Simulation summary

Within r²SCAN, perovskite lanthanum tungsten nitride is found to have an energy released on reaction with solid Cu of 0.00 eV per Cu atom and a weight gain in the first step of copper uptake of 0.0 %.
cubic BaNbO3 was studied in r²SCAN, where its energy released on reaction with solid Cu equals 0.00 eV per Cu atom and its weight gain in the first step of copper uptake equals 0.0 %.
Within r²SCAN, MgTi4N5 (Immm) is found to have an energy released on reaction with solid Cu of 0.00 eV per Cu atom and a weight gain in the first step of copper uptake of 0.0 %.
CoNiSi4 (R-3m) was studied in r²SCAN, where its energy released on reaction with solid Cu equals 0.02 eV per Cu atom and its weight gain in the first step of copper uptake equals 221.1 %.
Co7NiSi16 (Fm-3m) was studied in r²SCAN, where its energy released on reaction with solid Cu equals 0.04 eV per Cu atom and its weight gain in the first step of copper uptake equals 110.4 %.
Within r²SCAN, Hf2Ti2N3 (C2/m) is found to have an energy released on reaction with solid Cu of 0.09 eV per Cu atom and a weight gain in the first step of copper uptake of 30.0 %.
Within r²SCAN, NbNiB3 (Cmcm) (remark: the crystal is unstable) is found to have an energy released on reaction with solid Cu of 0.03 eV per Cu atom.